r²SCAN+rVV10 predicts that Zn₃Te₄ [C2, #5] has a formation energy per atom of -0.4 eV per atom.

DFT-r2SCAN gives MoMn₂B₄ [Immm, #71] a transport spin polarisation Pt (negative for minority spin) of -18 %, a smallest principal plasma frequency of 4.21 eV, a plasma frequency maximized over polarization directions of 4.80 eV, a bulk resistivity times mean free path, ρ0λ of 11.4 10⁻¹⁶ Ω m², a resistivity × electron MFP, best axis of 10.2 10⁻¹⁶ Ω m² and a ρ0λ along the worst transport axis of 14.0 10⁻¹⁶ Ω m².